Simulation summary

Crystal; Symmetry; Case; Theory; Remark; Result; lab value
Mo-Ga compound Mo2Ga; P63/mmc, hexagonal; -; DFT-PBE; without LO-TO splitting; highest zone-center phonon 272 cm-1; -
PbSiC2; P3m1; -3% biaxial strain in the (0001) plane, other dimensions held; DFT-PBE; -; "energy relative to the unstrained cell 29.91 meV/atom; mean in-plane stress, positive in tension -11.81 GPa"; -
Ag-Cu-Al-Sn compound Ag3Cu3AlSn; Pm, monoclinic; (001) biaxial strain, ε_∥ = +3.6%, ε_⊥ = 0; DFT-r2SCAN; -; "mean distance to the nearest neighbour 2.707 Å; shortest distance from Ag to its first shell of neighbours 2.771 Å; longest distance from Ag to its first shell of neighbours 3.102 Å"; -
InGa3O6; Cm; -; GLLB-SC; -; calculated band gap 3.6 eV; (In0.25Ga0.75)2O3 (alloy): band gap = 4.55 eV (film)